Simulation summary

Compound; Space group; System; Method; Remark; Result
cubic Mn2NiSb; F-43m; -; r²SCAN; -; "maximum magnetic moment on an individual atom 3.80 Bohr magnetons; magnetic polarization J 0.12 T; modulus of the electron spin polarization P(E_F) 1 %; energy of the lowest non-ferromagnetic order relative to the ferromagnetic state -301 meV per magnetic atom"
orthorhombic Ga11Ta5O10; Cmmm; -; the learned potential PET-MAD, at its own relaxed structure and not DFT's; -; "equilibrium volume predicted by a machine-learned interatomic potential 16.32 Å³/atom; MLIP formation energy (MLIP-relaxed structures) -1.570 eV per atom; ML-potential decomposition energy (negative if stable, all structures relaxed with the same potential) 131 meV per atom"
hexagonal Zr3TiN5; P63/mmc; -; r²SCAN; -; "density 5.91 g cm⁻³; decomposition energy ΔE_d (compound minus competing phases) 116 meV per atom; E_coh 6.80 eV per atom; density of states at the Fermi level 0.21 per eV per atom"
monoclinic Ag2Ge2RuS5; P21; -; r²SCAN+rVV10; the magnetic order is undecided; "maximum magnetic moment on an individual atom 0.25 Bohr magnetons; magnetic polarization J 0.01 T; modulus of the electron spin polarization P(E_F) 68 %; energy of the lowest non-ferromagnetic order relative to the ferromagnetic state 0.0 meV per magnetic atom"
cubic RuCuZn2; Fm-3m; -; r²SCAN; -; "density 9.53 g cm⁻³; E_coh 3.34 eV per atom; density of states at the Fermi level 0.248 per eV per atom"
W4Mo; I4/m; (210) surface; r²SCAN; -; specific surface energy 3.6 J m-2
NaCaNi2N2; P42/nnm; -; r²SCAN; the magnetic order is undecided; "maximum magnetic moment on an individual atom 0.18 Bohr magnetons; magnetic polarization J 0.00 T; modulus of the electron spin polarization P(E_F) 0.00 %; energy of the lowest non-ferromagnetic order relative to the ferromagnetic state -1 meV per magnetic atom"
MnAuGa; P63/mmc; -; r²SCAN; -; formation energy -0.3 eV per atom
rhombohedral Y4CN2; R-3m; -; r²SCAN+rVV10; -; formation energy -1.3 eV per atom
Co3Ni4B3; P63mc; (10-11) surface; GGA-PBEsol; -; specific surface energy 2.9 J m-2
cubic Nb3Pd; Pm-3n; -; anisotropic Eliashberg theory in PBEsol; -; critical temperature within the anisotropic Migdal–Eliashberg formalism 20.5 K
SrLa5Ni2N6; P4mm; double counting: fixed, bands: pbesol, kelvin: 300; PBEsol+DMFT at 300 K with a fixed double counting, paramagnetic; -; "band gap of the paramagnetic state from DMFT 0.0 eV; m*/m_DFT from DMFT 2.37; γ_DMFT per f.u. 58.9 mJ/(mol K²); largest persistent on-site moment along one axis in the paramagnetic DMFT solution 0.40 Bohr magnetons; maximum instantaneous local moment along a single axis (DMFT) 1.10 Bohr magnetons"
triclinic BiTeS4; P1; -; r²SCAN+rVV10; -; formation energy -0.1 eV per atom
monoclinic molybdenum tetrasulfide; Pm; -; r²SCAN+rVV10; the crystal is unstable; energy release (−ΔE) on reactive uptake of O2 3.74 eV per molecule
GeSbSe; Pnna; -; r²SCAN+rVV10; -; volume per atom 30 Å³/atom
MnRuO3(SO4); P-1; -; r²SCAN+U+rVV10; the magnetic order is undecided; net spin moment 0.2 μB/atom
tetragonal KNiCoTe2; I-4m2; -; r²SCAN+rVV10; -; "density 5.77 g cm⁻³; decomposition energy ΔE_d (compound minus competing phases) 95 meV per atom; E_coh 3.56 eV per atom; density of states at the Fermi level 0.45 per eV per atom"
trigonal Cd4Nb2O9; P-3c1; -; r²SCAN; -; formation energy -2.1 eV per atom
ZrVZn; P4/nmm; -; r²SCAN; -; formation energy -0.1 eV per atom
rhombohedral IrSiTe; R-3m; spin-restricted; r²SCAN+rVV10; -; volume per atom 20 Å³/atom
triclinic CuMoO3; P-1; -; r²SCAN; -; formation energy -1.6 eV per atom
cubic carbon monoxide; P213; -; r²SCAN+rVV10; -; calculated direct gap E_g^dir 6.47 eV
monoclinic BiNbReO6; Pc; transition: Néel; HSE06 fit to orders, Monte Carlo; -; Néel temperature T_N from a fit to HSE06 energies of magnetic orderings 210 K
tetragonal TiNb2O6; P42/mnm; -; r²SCAN+U+rVV10; -; "shear modulus 96 GPa; Young's modulus of elasticity 255 GPa"
triclinic rubidium metaphosphate; P1; -; r²SCAN; -; "density 3.20 g cm⁻³; decomposition energy ΔE_d (compound minus competing phases) 48 meV per atom; E_coh 4.93 eV per atom"
hexagonal Cm; P63/mmc; -; r²SCAN; -; volume per atom 31 Å³/atom
trigonal Al5N4; P3m1; -; r²SCAN; -; "density 3.03 g cm⁻³; decomposition energy ΔE_d (compound minus competing phases) 151 meV per atom; E_coh 5.42 eV per atom; density of states at the Fermi level 0.08 per eV per atom"
BaAuInO4; P21/c; -; r²SCAN; -; "density 7.59 g cm⁻³; decomposition energy ΔE_d (compound minus competing phases) 48 meV per atom; E_coh 4.39 eV per atom"
orthorhombic TaO2(NO3); Cmme; -; r²SCAN+rVV10; -; net spin moment 0.0 μB/atom
monoclinic YRhOsS5; C2/m; -; PET-MAD, harmonic, on a structure that the potential relaxed and DFT didn't; -; "lowest zone-center optical phonon frequency (MLIP, imaginary shown as negative) 19 1/cm; highest Γ-point phonon frequency without LO-TO splitting (machine-learning potential) 483 1/cm; minimum phonon frequency over cell-doubling q-points with a machine-learned interatomic potential (negative values denote imaginary frequencies) 9 1/cm; imaginary soft-mode frequency from an ML potential (most negative value, 0 if none) 0 1/cm; highest phonon wavenumber calculated with a machine-learning force field 483 1/cm; average phonon frequency from a machine-learning interatomic potential 238 1/cm"
monoclinic YPd3Bi3; C2/m; -; r²SCAN+rVV10; -; net spin moment 0.0 μB/atom
NaV4S8; Cm; double counting: fixed, bands: pbesol, kelvin: 600; PBEsol+DMFT at 600 K with a fixed double counting, paramagnetic; -; "band gap of the paramagnetic state from DMFT 0.0 eV; m*/m_DFT from DMFT 1.98; γ_DMFT per f.u. 98.7 mJ/(mol K²); largest persistent on-site moment along one axis in the paramagnetic DMFT solution 1.08 Bohr magnetons; maximum instantaneous local moment along a single axis (DMFT) 2.01 Bohr magnetons"